CuGeO3 (space group P21/c), (010) surface, 10.1 Å film by DFT (PBEsol) (remark: doubtful: two programs disagree under PBEsol) → net spin moment 0.20 μ_B/atom
Sr2GaSbP (space group P21/m), (100) surface, 7.0 Å film by hybrid DFT (HSE06) (remark: doubtful: it includes the strain energy of another functional's geometry) → specific surface energy 0.31 J/m^2
BaAlNbO5 (space group C2/c) by DFT (PBEsol) → enthalpy of formation -2.95 eV atom⁻¹
Cu2PS4 (space group I-42m), (100) surface, 13.3 Å film by PBEsol+D3(BJ) → density of states within about 0.2 eV of the Fermi energy 0.857 states/eV per atom
HfTiN2 (space group R3m), neutral antisite Hf on the Ti sublattice (HfTi), 28-atom supercell by HSE03 → density of states within about 0.4 eV of the Fermi energy 0.298 states/eV per atom
Cd3Zn2Se3S2 (space group Cm) by PET-OMat-S (machine-learned potential) → mean atomic volume 25.7 Å³ per atom
alpha-SnO (space group P4/nmm), two-dimensional structure, layer count 2 by rev-vdW-DF2 → ionization potential (IP) 4.77 eV [expt.: SnO (P4/nmm): ionisation energy = 4.65 eV (film, p-type, measured in air, photoelectron spectroscopy in air)]
Pd6CuZn2 (space group Fmmm), neutral Cu-on-Pd antisite (next to 2 Cu, 8 Pd and 2 Zn), 27-atom cell by hybrid DFT (HSE06) → density of states within about 0.4 eV of the Fermi energy 0.269 states/eV per atom
Pd7GaAs2 (space group I4/mmm), neutral As vacancy, 30-atom cell, from the pure elements by DFT (PBEsol) → E_f 2.27 eV
YZn2Ge2 (001) surface (space group Cmcm), film 4.0 angstroms in thickness by DFT (r2SCAN) → specific surface energy 0.84 J/m^2
Y2Sc5InN8 (space group P4/mmm), neutral Sc monovacancy (VSc) (site 1 of 2), 32 atoms per supercell, pure elements as reference by DFT (r2SCAN) → E_f 9.36 eV
LiAg4Cu (space group Amm2) by DFT (LDA) (remark: doubtful: it includes the strain energy of another functional's geometry) → enthalpy of formation 0.00 eV atom⁻¹
ScAlGe, slab model of the (100) surface, ca. 8 Å thick, in the ordered crystal's own setting, outermost Al sites occupied by Ga by DFT (PBEsol) → density of states within about 0.2 eV of the Fermi energy 0.511 states/eV per atom
HfS3 (space group P2_1/m), La-on-Hf substitution (LaHf), site fraction 1/8 by r2SCAN+D3(BJ)-ATM → ΔE_sub 0.34 eV
Pd3In7 (space group Im-3m), Mg-on-Pd substitution (MgPd), site fraction 1/12 by DFT (r2SCAN) → density of states within about 0.4 eV of the Fermi energy 0.217 states/eV per atom
Ti4NbCN4 (space group R-3m), P-on-N substitution (PN) (next to 6 Ti), dopant: P, 8.33% by hybrid DFT (HSE06) → density of states within about 0.4 eV of the Fermi energy 0.302 states/eV per atom
zinc-blende HgSe, Ni-on-Hg substitution (NiHg), site fraction 1/16 by DFT (PBEsol) (remark: doubtful: the moment doesn't fit the electron count, so bands are partly filled on this k-mesh) → cell spin magnetic moment 0.963 μ_B, maximum site-projected spin moment 0.593 μ_B
Hf3ZrN2 (space group C2/m) by r2SCAN+rVV10 → density of states within about 0.4 eV of the Fermi energy 0.624 states/eV per atom
KBaHgSb (space group F-43m), neutral antisite Ba on the K sublattice (BaK), 32-atom supercell by r2SCAN+SOC → computed largest eigenvalue gap in the neighborhood of the Fermi level 0.927 eV, computed occupied-unoccupied gap 0.000 eV
V4InC2Sb (space group P-6m2), Hg-on-In substitution (Hg_In), site fraction 1/4 by hybrid DFT (HSE06) → density of states within about 0.4 eV of the Fermi energy 0.504 states/eV per atom
Pd2InSb (space group P-6m2) by rMS-RPBEl → density of states within about 0.4 eV of the Fermi energy 0.457 states/eV per atom
perovskite LuGaO3 (100) surface, film 11.0 angstroms in thickness by HISS → computed electronic band gap 5.03 eV
Mg3Cd3Zn2S8 (space group P-4), Li-on-Mg substitution (LiMg) (site 1 of 2), site fraction 1/6 by MS1 (remark: doubtful: it includes the strain energy of another functional's geometry) → ΔE_sub 2.13 eV
Zr2TaSiC4 (11-20) surface (space group P3m1), film 8.5 angstroms in thickness by BEEF-vdW (remark: doubtful: it includes the strain energy of another functional's geometry) → specific surface energy 1.47 J/m^2
Ta2Ru3Rh3 (space group Pm) by r2SCAN+SOC → density of states within about 0.4 eV of the Fermi energy 0.871 states/eV per atom
Fe4NiGa2 (space group R-3m), neutral C in an interstitial position (C_i), 28-atom supercell by DFT (PBEsol) (remark: doubtful) → cell spin magnetic moment 32.35 μ_B
SrCdAsI (space group R-3m), two-dimensional structure, 1L by optB88-vdW → ionization potential (IP) 5.70 eV
cubic BaFeO3 (space group Pm-3m), Ni-on-Fe substitution (NiFe), site fraction 1/7 by DFT (r2SCAN) (remark: doubtful: the cells may differ in a second way, such as a distortion that only some of them made, so their differences needn't come from the stated change) → a-axis length 3.949 Å, ΔV/V (per-atom volumes) 0.777 %
Ni3AgAl4 (space group P4/mmm), neutral antisite Al on the Ag sublattice (AlAg), 32-atom supercell by r2SCAN+rVV10 → density of states within about 0.4 eV of the Fermi energy 0.307 states/eV per atom
Ge2HfTiO6 (space group R3m) by DFT (PBEsol) (remark: without LO-TO splitting) → highest Γ-point phonon frequency 810 cm⁻¹
Sc4Zr5 (space group I4/mmm) by DFT (PBEsol) → K_0 75 GPa
SrCaGe2N2 (space group P2_1/m) by DFT (r2SCAN) → density of states within about 0.4 eV of the Fermi energy 0.178 states/eV per atom